DFT results

r2SCAN run on Ta4Ni7Al4 (P-43m) finished: D_calc = 10.11 g/cm^3, E_compound − E_competing phases = 70 meV atom⁻¹, E_coh per atom = 5.67 eV/atom, electronic density of states at the Fermi level N(EF) = 0.58 per eV per atom
HSE06 run on Ba4PdIn2O8 (I4/mmm) finished: theoretical energy gap = 0.24 eV
band alignment in G0W0 (on r²SCAN's bands) run on rock-salt PbSe (Fm-3m), (100) surface finished: G0W0 ionization potential = 4.95 eV, EA (G0W0) = 4.11 eV, G0W0 driving force for photocatalytic hydrogen evolution at pH 7 = -0.08 eV, O₂/H₂O redox energy at pH 7 relative to the G0W0 quasiparticle VBM = -0.31 eV, min(HER margin, OER margin) at pH = 7 (G0W0, lowest-energy facet) = -0.31 eV [observed: PbSe (Fm-3m): electron affinity 4.2 eV]
r2SCAN run on Hf3Au4Sn4 (Pmn21) finished: total magnetic moment per atom = 0.00 μB/atom